Computed values

rearranged bare monoclinic HfO2(001) after replacement of 8.5 O/nm² with 2 F each, reaction O(surface) + F2(g) → 2 F(surface) + 1/2 O2(g), 1.05 nm² cell | rev-vdW-DF2//r2SCAN+rVV10 (remark: not checked against measurements; a rebuilt layer, which a real surface needn't reach) | mean reaction energy (from zero up to this coverage): -4.87 eV
F-covered Si(100) at 8.5 F atoms/nm², starting from the clean p(2×2) buckled-dimer surface, reaction 1/2 F2(g) → F(surface), 1.18 nm² cell | r2SCAN+rVV10 (remark: this method missed its lab check on metals; a rebuilt layer, which a real surface needn't reach) | mean reaction energy (from zero up to this coverage): -4.75 eV | mean reaction energy (from 6.8 per nm² up to this coverage): -4.27 eV
Cu(111) surface carrying 13.7 adsorbed chlorine atoms per nm², with no termination before adsorption, reaction 1/2 Cl2(g) → Cl(surface), 0.66 nm² cell | RPBE//r2SCAN+rVV10 (remark: r2SCAN+rVV10 missed its lab check; a rebuilt layer, which a real surface needn't reach) | mean reaction energy (from zero up to this coverage): -1.03 eV | mean reaction energy (from 9.1 per nm² up to this coverage): -1.00 eV
Al(111) surface carrying 3.6 adsorbed chlorine atoms per nm², with no termination before adsorption, reaction 1/2 Cl2(g) → Cl(surface), 0.83 nm² cell | r2SCAN+rVV10 (remark: this method missed its lab check; a rebuilt layer, which a real surface needn't reach) | mean reaction energy (from zero up to this coverage): -2.19 eV | mean reaction energy (from 1.2 per nm² up to this coverage): -2.18 eV